DFT results

## SrAl2Si2 (P-3m1, trigonal), (10-11) surface plane, thickness t = 6.5 Å
DFT (PBE) results
specific surface energy: 0.92 J/m2

## AlB2N2P (Imm2, orthorhombic), (100) surface plane, thickness t = 5.3 Å
MACE-MPA-0 (machine-learned potential) results
specific surface energy: 0.72 J/m2